Simulation summary

compound; system; method; remark; lattice thermal conductivity at 300 K (free paths limited by boundaries to 20 nm) [W/(m K)]; lattice thermal conductivity at 300 K (free paths limited by boundaries to 100 nm) [W/(m K)]; lattice thermal conductivity at 300 K (free paths limited by boundaries to 1000 nm) [W/(m K)]
cubic diamond (carbon); O on a lattice site (OC), charge -1, 1 unpaired electron, no free-carrier scattering, 1e20 defects/cm³; HSE06 (partly with r2SCAN force constants) + T-matrix and Boltzmann transport; "the same calculation in r2SCAN missed its lab check on dopants that give free carriers; leaves out scattering by the defect's spin or reorientation; rough, as its spin state depends on the k-points"; 63.3; 167; 338